Calculated properties

At the r2SCAN ΔSCF level, an O atom (neighbours Zn at 1.99 Å (which has 4 O), In at 2.01 Å (5 O), In at 2.18 Å (6 O); 3.32 Å from the defect) at an O vacancy (charge 0; the missing O was bonded to 1 In and 3 Zn; nearest metals Zn at 1.6 Å, In at 1.7 Å, Zn at 1.8 Å, Zn at 2.8 Å and Zn at 3.3 Å) in amorphous InGaZnO4 (remark: not checked against measurements; a learned potential made the glass; includes a lasting rearrangement of the glass) shows an O 1s core-level shift (CLS) from the mean O binding energy in the pristine film of -0.55 eV.
At the HSE06 ΔSCF on r2SCAN geometries level, Cl(O) in baddeleyite (zirconia) (charge -1, on the O site with 3 Zr at 2.05 to 2.16 Å, atom: O with 4 Zr at 2.06 to 2.28 Å, 4.4 Å from the defect) (remark: such values missed their lab check; less sure, as charge may have moved towards the hole) shows an O 1s core-level shift relative to the same site in the perfect crystal of 0.25 eV and an O 1s binding energy minus its site-averaged value in the defect-free lattice of 0.50 eV.